DFT results

compound & system & functional & remark & E$_{th}$ (thermochemical, 0 K) [eV] \\
\hline
the gas-phase ion-pair formation e⁻ + CoF(CO) → Co(CO)⁺ + F⁻ + e⁻ & - & CCSD(T)//ωB97X-D3(BJ) & not checked against measurements & 9.16 \\
dissociative (e,2e) ionization of gas-phase GeH(OH) to OH⁺ and neutral GeH & - & r²SCAN-D4//ωB97X-D3(BJ) & not checked against measurements & 17.21 \\
CoCl$_{2}$⁻ formation from gaseous CoCl$_{2}$(OH$_{2}$) by electron-induced dipolar dissociation with loss of H$_{2}$O⁺ & - & PBE0-D3(BJ)//ωB97X-D3(BJ) & not checked against measurements & 10.67 \\
the gas-phase dissociative ionization e⁻ + Me2SO2 → CH3SO2CH2 + H⁺ + 2 e⁻ & parent molecule: dimethyl sulfone & CCSD(T)//ωB97X-D3(BJ) & not checked against measurements & 18.04 \\
dissociative (e,2e) reaction of gas-phase HfCl(OH)$_{3}$ leading to neutral Hf(OH)$_{3}$ and the Cl⁺ ion & - & B2GP-PLYP-D3(BJ)//ωB97X-D3(BJ) & not checked against measurements & 18.27 \\
the gas-phase dissociative electron attachment e⁻ + Mo(NtBu)(OH)2 → Mo(OH)2⁻ + NtBu & - & B2GP-PLYP-D3(BJ)//ωB97X-D3(BJ) & not checked against measurements; a ground state's spin is unsure; spin-contaminated & 4.52 \\
gas-phase ion-pair formation e⁻ + Mg(OH)(OiPr) → Mg(OH)⁻ + OiPr⁺ (rearranged) + e⁻ & - & B2GP-PLYP-D3(BJ)//ωB97X-D3(BJ) & not checked against measurements & 8.67 \\
gas-phase dissociative electron attachment e⁻ + α-terpinene → C9H13 (SMILES C[CH]C1=CC=C(C)CC1) + CH3⁻ & parent molecule: 1-isopropyl-4-methyl-1,3-cyclohexadiene & PBE0-D3(BJ)//ωB97X-D3(BJ) & not checked against measurements & 2.72 \\
the gas-phase dissociative ionization e⁻ + RuCpH(CO) → RuCpH + CO⁺ + 2 e⁻ & - & r²SCAN-D4//ωB97X-D3(BJ) & not checked against measurements & 16.37 \\
gas-phase dissociative electron attachment e⁻ + SiF(OEt) → SiF + OEt⁻ & - & r²SCAN-D4//ωB97X-D3(BJ) & not checked against measurements & 3.22 \\
reaction HfF$_{3}$Cl(g) + e⁻ → HfF$_{2}$Cl⁺(g) + F(g) + 2e⁻ & - & PBE0-D3(BJ)//ωB97X-D3(BJ) & not checked against measurements & 14.70 \\
gas-phase ion-pair formation e⁻ + InMe(OMe) → In(OMe)⁺ + CH3⁻ + e⁻ & - & ωB97M-V//ωB97X-D3(BJ) & not checked against measurements & 8.86 \\
dissociative (e,2e) ionization of gas-phase Ru(CO)(NH$_{3}$) to CO⁺ and neutral Ru(NH$_{3}$) & - & PBE0-D3(BJ)//ωB97X-D3(BJ) & not checked against measurements; a ground state's spin is unsure & 16.91 \\
gas-phase dissociative electron attachment e⁻ + SnMe2I → SnMe2⁻ + I & - & CCSD(T)//ωB97X-D3(BJ) & not checked against measurements & 0.99 \\
the gas-phase dissociative electron attachment e⁻ + Li(OH) → Li⁻ + OH & - & PBE0-D3(BJ)//ωB97X-D3(BJ) & not checked against measurements & 3.61 \\
gas-phase dissociative ionization e⁻ + MoCpH2 → MoH2 + Cp⁺ + 2 e⁻ & - & PBE0-D3(BJ)//ωB97X-D3(BJ) & not checked against measurements & 11.60 \\
the gas-phase dissociative electron attachment e⁻ + HfH4 → HfH3 + H⁻ & - & ωB97M-V//ωB97X-D3(BJ) & not checked against measurements & 2.63 \\
gas-phase dissociative ionization e⁻ + HfCpF3 → HfCpF2 + F⁺ + 2 e⁻ & - & PBE0-D3(BJ)//ωB97X-D3(BJ) & not checked against measurements & 24.00 \\
ion-pair production in the gas phase (e + AsF$_{2}$Cl → AsFCl⁺ + F⁻ + e) & - & PBE0-D3(BJ)//ωB97X-D3(BJ) & not checked against measurements & 10.25 \\
gas-phase dissociative electron attachment e⁻ + Mo(EtCp)(NO) → Mo(NO) + EtCp⁻ & - & r²SCAN-D4//ωB97X-D3(BJ) & not checked against measurements; a ground state's spin is unsure & 1.82 \\
the gas-phase ion-pair formation e⁻ + NH2 → NH⁺ + H⁻ + e⁻ & - & PBE0-D3(BJ)//ωB97X-D3(BJ) & not checked against measurements; a ground state's spin is unsure & 17.02 \\
gas-phase dissociative electron attachment e⁻ + AlMe(NHtBu) → Al(NHtBu) + CH3⁻ & - & r²SCAN-D4//ωB97X-D3(BJ) & not checked against measurements & 1.92 \\
the gas-phase dissociative ionization e⁻ + AlCl(OEt) → Al(OEt) + Cl⁺ + 2 e⁻ & - & CCSD(T)//ωB97X-D3(BJ) & not checked against measurements & 15.84 \\
the gas-phase dissociative ionization e⁻ + MoOCl(OiPr) → MoO(OiPr) + Cl⁺ + 2 e⁻ & - & PBE0-D3(BJ)//ωB97X-D3(BJ) & not checked against measurements & 17.29 \\
gas-phase dissociative electron attachment e⁻ + SnMe3(SiCl3) → SnMe3⁻ + SiCl3 & - & PBE0-D3(BJ)//ωB97X-D3(BJ) & not checked against measurements & 1.48 \\
gas-phase dissociative ionization e⁻ + SiMe2(vinyl) → SiMe2 + C2H3⁺ + 2 e⁻ & - & ωB97M-V//ωB97X-D3(BJ) & not checked against measurements & 11.45 \\
dissociative attachment of an electron to an isolated Nb(SH) molecule yielding SH⁻ and atomic Nb & - & B2GP-PLYP-D3(BJ)//ωB97X-D3(BJ) & not checked against measurements & 1.46 \\
electron-attachment-induced fragmentation of vapor-phase P(O)H into PO⁻ and neutral H & - & r²SCAN-D4//ωB97X-D3(BJ) & not checked against measurements & 1.38 \\
electron-impact dissociative attachment of SiFClBrI gas forming SiFClI and Br⁻ & - & r²SCAN-D4//ωB97X-D3(BJ) & not checked against measurements & 0.49 \\
gas-phase dissociative electron attachment e⁻ + CF3CF2CHF2 → n-C3F7 + H⁻ & parent molecule: 1,1,1,2,2,3,3-heptafluoropropane & r²SCAN-D4//ωB97X-D3(BJ) & not checked against measurements & 3.40 \\
electron-attachment-induced fragmentation of vapor-phase YH$_{2}$ into YH⁻ and neutral H & - & ωB97M-V//ωB97X-D3(BJ) & not checked against measurements & 2.38 \\
dissociative (e,2e) reaction of gas-phase VH$_{2}$ leading to neutral VH and the H⁺ ion & - & r²SCAN-D4//ωB97X-D3(BJ) & not checked against measurements & 16.01 \\